Simulation summary

ωB97M-V/SMD//B3LYP-D4 gives the first intermediate in the aqueous cleavage of the Si-H bond of Si(SiH3)2F-H (a cluster model of silicon) by water (helped by H3PO4) (3 further explicit waters, etchant at 1 mol/L, associative path; at this point: adduct) a WBI(Si–H_leaving) of 0.81, an IAO-derived charge of the silicon center of 0.75 e, a partial charge on the leaving hydrogen from intrinsic atomic orbital analysis of -0.25 e and a Wiberg bond index of the newly formed Si–O bond of 0.52.